Calculated properties

At the r²SCAN level, a sheet of Sn2Ge2P2IBr (-1.5% biaxial strain in its plane) (remark: doubtful) shows an electron affinity of 4.2 eV.

At the GGA-PBE level, a two-dimensional crystal of stannic oxide (in-plane uniaxial ε = +1%, ⊥ shortest lattice translation) shows an energy relative to the unstrained structure of 0.951 meV/atom and a uniaxial stress (tension positive) of 1.187 N/m.

According to GGA-PBEsol, tetragonal CrNbS₂O₁₀ (P4, #75) (uniaxial strain ε = +3% along [100]) has a largest local spin magnetic moment μ_spin of 2.509 μ_B, an energy relative to the unstrained structure of 6.521 meV/atom and a uniaxial stress (tension positive) of 6.452 GPa.

At the optB88-vdW level, β-disodium disulfide shows an electron effective mass of 0.45 mₑ.

At the GGA-PBE level, cubic Al₄AsP₃ (P4̄3m, #215) (+1.5% biaxial (111) strain at constant perpendicular cell length) shows a computed E_g (direct) of 1.290 eV.

At the PBE+U level, orthorhombic lutetium chromite (under 9 GPa pressure) (remark: not the ground state) shows a total magnetic moment per atom of 0.6 μB/atom.

According to WC, Ge2SiN4 (R3m) (remark: doubtful: it includes the strain energy of another functional's geometry) has a formation energy of -0.4 eV/atom.

According to GGA-PBE, hexagonal TiSiC₂ (P6₃mc, #186) (remark: doubtful: it includes the strain energy of another functional's geometry) has a formation energy of -0.1 eV/atom.

According to PBE0@PBE, a sheet of SnPtS2Se2 (+2% uniaxial strain in its plane, at right angles to a shortest lattice vector, other dimensions held) has a computed band gap of 2.3 eV.

According to TPSS, tetragonal HfZrN₂F₂ (P4̄m2, #115) has a formation energy of -2.4 eV/atom.

According to r²SCAN, monoclinic MgSnGe₂N₄ (Cm, #8) (under 10 GPa pressure) has a distance from magnesium to the furthest atom in its first coordination sphere of 2.111 angstrom and a change in cell volume of -7.492 %.

According to SevenNet-l3i5+D3(BJ) (machine-learned potential), 2H-tungsten(IV) selenide (P6₃/mmc, #194) (uniaxial strain ε = -1% along [11̄00]) has an energy relative to the unstrained structure of 0.755 meV/atom and a uniaxial stress (tension positive) of -1.210 GPa.

According to PW91, rhombohedral CaMn₄O₈ (R3̄m, #166) ((0001) biaxial strain, ε = -0.5%) has a density of states N(E) averaged over approximately E_F ± 0.4 eV of 0.389 states/eV per atom, a degree of spin polarisation around E_F of -99.73 % and a largest local spin magnetic moment μ_spin of 2.362 μ_B.

At the HSE06@PBE level, tetragonal Pb₂ZrHfO₆ (P4mm, #99) shows a computed E_g (direct) of 3.713 eV.

At the PBE0@PBE level, a sheet of PbZnTe2 (+0.5% biaxial strain in its plane) shows an electron affinity of 3.9 eV.

According to SevenNet-0 (machine-learned potential), tetragonal Ca₂RhVO₆ (P4/mmm, #123) has a minimum optical phonon frequency ω_min at the Γ point (imaginary modes negative) of -142.0 cm^-1.

According to DFT-LDA, hexagonal KSrCO₃F (P6̄m2, #187) (remark: doubtful) has a hole effective mass (harmonic mean over directions) of 1.605 mₑ.

According to GLLB-SC, trigonal PbCdS₂ (P3m1, #156) (remark: doubtful) has a hole effective mass (harmonic mean over directions) of 0.787 mₑ.

At the GGA-PBEsol level, trigonal Ti₂YScO₆ (P3m1, #156) (under 6 GPa pressure) shows a total magnetic moment per atom of 0.2 μB/atom.

According to SevenNet-0 (machine-learned potential), α-strontium disilicide ((001) biaxial strain, ε = +1.5%) has a minimum optical phonon frequency ω_min at the Γ point (imaginary modes negative) of 37.62 cm^-1.

According to WC, monoclinic Sn₂Ge₂SSe₃ (Pm, #6) (under 1.5 GPa pressure) has a computed E_g (direct) of 0.646 eV.

At the GGA-PBEsol level, a sheet of CdCl2 shows an electron affinity of 4.0 eV.

At the RPBE level, monoclinic BaSrHfZrO₆ (P2/m, #10) (under 4 GPa pressure) (remark: doubtful) shows a hole effective mass (harmonic mean over directions) of 1.441 mₑ.

According to GGA-PBEsol, rhombohedral Pt₃PdFe₃ (R3, #146) (with the lattice vectors of Co₃PdFe₃) has a total magnetic moment per atom of 1.2 μB/atom.